Calculated properties

- Au2HfAl in Fm-3m: LDA atomic volume 17.1 Å3/atom